r2SCAN gives SrPdAu (space group Imma) a closest Au–Au contact distance of 2.82 Å, a Pd–Au nearest-neighbor distance of 2.83 Å and a Sr–Pd nearest-neighbor distance of 3.30 Å.
r2SCAN+rVV10 gives SnGeTe2 (space group Pm) an incompressibility of 35 GPa.
r2SCAN predicts that MnRuIrAl (space group F-43m) has a mean atoms-in-molecules (AIM) basin volume for Mn of 9.4 Å^3, a mean atoms-in-molecules (AIM) basin volume for Ru of 17.9 Å^3, a mean atoms-in-molecules (AIM) basin volume for Ir of 21.7 Å^3 and a mean atoms-in-molecules (AIM) basin volume for Al of 4.7 Å^3.
r2SCAN+U+rVV10 gives Co2SbBr8 (space group C2/m) a cell volume per atom of 30.6 Å³ per atom.
r2SCAN shifted to the HSE06 gap + spin-orbit coupling predicts that BiAuOTe (space group P4/nmm) has a refractive index extrapolated to infinite wavelength of 4.75, a clamped-ion dielectric permittivity ε(∞) of 22.6, an index of refraction at 589 nm of 4.06, a static electronic birefringence of 0.299, a double refraction for 589 nm light of 0.690 and a lowest photon energy with direct absorption coefficient α_dir ≥ 1 μm⁻¹ of 0.58 eV.
r2SCAN gives 1H-CaAlSi (space group P-6m2) an imaginary part of the interband dielectric function at 3 eV of 9.6 and an imaginary part of the interband dielectric function at 5 eV of 6.8.
r2SCAN predicts that Y6Mg5Ga (space group Cmmm) has a free-carrier plasma energy without interband screening of 2.79 eV, a lowest principal unscreened plasma frequency of 2.60 eV, a lowest bulk plasmon energy of 11.89 eV, a plasmonic figure of merit −ε′/ε″ at 633 nm of 0.11, an αs (opaque sample) of 45 % and a luminous transmittance of a 10 nm thick film of 27 %.
r2SCAN + spin-orbit coupling gives BaSr4Ti5O15 (space group P4/mmm) a valence-band spin splitting Δv of 0.00 meV, a spin-splitting parameter α of the valence band of 0.00 eV Å, a spin splitting of the conduction band of 0.00 meV and a coefficient α of the linear-in-k spin splitting in the conduction band of 0.00 eV Å.
r2SCAN predicts that wurtz-stannite Ag2CdGeS4 has a Vzz at the Ag nucleus of 4.38 ×10²¹ V/m², an Ag quadrupolar asymmetry parameter ηQ of 0.77, a Vzz at the Cd nucleus of 2.72 ×10²¹ V/m², a Cd quadrupolar asymmetry parameter ηQ of 0.39, a Vzz at the Ge nucleus of 0.66 ×10²¹ V/m² and a Ge quadrupolar asymmetry parameter ηQ of 0.51.
HSE06 gives C3H7N4Cl (space group C2/c) a theoretical bandgap of 5.37 eV.
r2SCAN predicts that CaNiRhAs2 (space group I-4m2) has a Ca 3d contribution to N(EF) in states per eV per Ca atom of 0.40, a Ni 3d contribution to N(EF) in states per eV per Ni atom of 1.05, a Rh 4d contribution to N(EF) in states per eV per Rh atom of 1.13, an As 4s contribution to N(EF) in states per eV per As atom of 0.047 and an As 4p contribution to N(EF) in states per eV per As atom of 0.43.
r2SCAN + spin-orbit coupling predicts that Ti3Co4Sn (space group P4/mmm) has a magnetocrystalline anisotropy coefficient of 0.033 MJ/m³, a magnetocrystalline anisotropy energy of 0.0056 meV per magnetic atom, a magnetic anisotropy field HK of 0.20 T, a magnetic hardness parameter κ of 0.48, a BH_max limit of 35 kJ/m³ and a μ₀M_spin of 0.42 T.
r2SCAN gives VAgAl2 (space group P4/mmm) a V–Al nearest-neighbor distance of 2.71 Å and a closest Ag–Ag contact distance of 2.76 Å.
r2SCAN predicts that NaBeAsO4 (space group I-4) has a Vzz at the Na nucleus of 1.19 ×10²¹ V/m², a Na quadrupolar asymmetry parameter ηQ of 0.00, a Na quadrupolar coupling constant CQ (absolute value) of 2.99 MHz, a maximum sodium nuclear quadrupole resonance (NQR) frequency of 1.49 MHz, a Vzz at the Be nucleus of 0.078 ×10²¹ V/m² and a Be quadrupolar asymmetry parameter ηQ of 0.00.
r2SCAN+rVV10 predicts that BaCa3Ni (space group Pmn21) has a Vzz at the Ba nucleus of 1.84 ×10²¹ V/m², a Ba quadrupolar asymmetry parameter ηQ of 0.07, a Ba quadrupolar coupling constant CQ (absolute value) of 10.5 MHz, a maximum barium nuclear quadrupole resonance (NQR) frequency of 5.25 MHz, a Vzz at the Ni nucleus of 3.61 ×10²¹ V/m² and a Ni quadrupolar asymmetry parameter ηQ of 0.14.
r2SCAN gives AuCr2Se4 (space group Fd-3m) a magnetization M of 0.78 Bohr magnetons per atom.
r2SCAN gives Co5Ge3 (space group C2/c) a D(EF) of 0.36 per eV per atom.
r2SCAN predicts that VPd2Pt8 (space group C2/m) has a shear modulus μ of 81.8 GPa, a Young's modulus of 221 GPa, a ν of 0.35, a density of 18.4 g/cm3, a bulk modulus B of 243 GPa and an elastic anisotropy index Aᵁ of 0.46.
r2SCAN+rVV10 gives Pd2SnO6 (space group C2/m) a Vzz at the Sn nucleus of 16.0 ×10²¹ V/m² and a Sn quadrupolar asymmetry parameter ηQ of 0.06.
r2SCAN gives Sc7Hf2 (space group P-31m) a resistivity × MFP, worst axis of 31.8 ×10⁻¹⁶ Ω m².
r2SCAN+rVV10 gives Pd3VTe8 (space group C2/m) a Pd–Te nearest-neighbor distance of 2.69 Å and a V–Te nearest-neighbor distance of 2.70 Å.
r2SCAN gives LaMgNiSn2 (space group P4/nmm) a shear modulus μ of 40.9 GPa, a Young's modulus of 103 GPa, a ν of 0.26, a density of 6.59 g/cm3, a bulk modulus B of 73.0 GPa and an elastic anisotropy index Aᵁ of 0.27.
r2SCAN gives TiPt6Al (space group P4/mmm) an imaginary part of the interband dielectric function at 0.5 eV of 15, an imaginary part of the interband dielectric function at 0.75 eV of 32, an imaginary part of the interband dielectric function at 1 eV of 34, an imaginary part of the interband dielectric function at 1.25 eV of 41, an imaginary part of the interband dielectric function at 1.5 eV of 39 and an imaginary part of the interband dielectric function at 2 eV of 35.
HSE06 gives RaSrMn2O6 (space group P63/mmc) a magnitude of the largest Mn magnetic moment within atomic spheres of 2.61 μ_B.